Calculated properties

* 2 ML of pseudomorphic Co on Rh(111): RPBE (remark: the added element's arrangement is assumed) work function Φ 4.33 eV
* tantalum (Im-3m), (4 3 -1)-oriented surface, vicinal to (110), no surface reconstruction: LDA on rescaled PBEsol geometries (remark: not checked against measurements) work function Φ 4.55 eV
* (110)-oriented dinickel silicide surface (Pnma), outer planes as cut: Ni/Ni/Ni/Si at depths of 0.0/0.2/0.6/0.8 Å, axes: 5.0 × 3.7 × 7.0 Å: optB88-vdW//rev-vdW-DF2 (remark: not checked against measurements) work function Φ 4.86 eV; vs lab value: Ni2Si (Pnma): work function 4.79 eV (polycrystal)
* TiN(111), with a full layer of O in the places of the next N: RPBE (remark: an idealized termination) work function Φ 5.61 eV
* bare cubic TaN(100), distorted: rev-vdW-DF2 (remark: a soft, vacancy-free slab, unlike the real crystal) work function Φ 3.69 eV
* NbAl3 (I4/mmm), (103) surface, outer planes as cut: Al/Al/Nb/Al at depths of 0.0/0.6/1.2/1.7 Å, axes: 3.8 × 3.8 × 8.6 Å: r²SCAN+rVV10//rev-vdW-DF2 (remark: not checked against measurements) work function Φ 4.48 eV
* WSi2, (2 1 -1) surface, C11b structure, unreconstructed, vicinal to (110), lowest-energy edge termination in PBEsol at midway chemical potentials, whose least coordinated atom is Si with 5 neighbours, stoichiometric: RPBE on rescaled PBEsol geometries (remark: not checked against measurements) work function Φ 4.45 eV
* 2 ML of pseudomorphic Ru on Pt(111): PBEsol (remark: the added element's arrangement is assumed) work function Φ 4.82 eV
* (10-10)-oriented palladium silicide surface (P-62m), outer planes as cut: Pd/Pd/Si/Pd at depths of 0.0/1.2/1.5/1.9 Å: r²SCAN+rVV10//rev-vdW-DF2 (remark: not checked against measurements) work function Φ 4.55 eV; vs lab value: Pd2Si (P-62m): work function 5.1 eV
* (10-12)-oriented tantalum disilicide surface (P6422), outer planes as cut: TaSi/Si/Si/Si at depths of 0.0/0.4/0.8/0.9 Å: r²SCAN+rVV10//rev-vdW-DF2 (remark: not checked against measurements) work function Φ 4.43 eV; vs lab value: TaSi2 (P6222): work function 4.71 eV (298 K)
* (310)-oriented CuAl surface (C2/m), outer planes as cut: Cu/Cu/Al/Al at depths of 0.0/0.3/0.6/0.7 Å, axes: 12.1 × 4.1 × 6.9 Å: RPBE//rev-vdW-DF2 (remark: not checked against measurements) work function Φ 4.30 eV
* (310)-oriented cobalt disilicide surface (Fm-3m): rev-vdW-DF2 (remark: not checked against measurements) work function Φ 4.82 eV; vs lab value: CoSi2 (Fm-3m): work function 4.4 eV (approximate mid-value of reported values)